1. tetragonal B3N2P in I-4m2: DFT-PBEsol calculated minimum direct energy gap 1.459 eV
2. orthorhombic Sc2SSe2 in Immm, +1.5% equibiaxial strain in (001): r2SCAN0 calculated minimum direct energy gap 3.014 eV
3. monoclinic ScInS3 in P21/m: optB88-vdW calculated minimum direct energy gap 1.487 eV
4. monoclinic TlCdFI2 in P21/m, at the lattice parameters of TlCdFBr2: DD-PBE0 calculated minimum direct energy gap 3.528 eV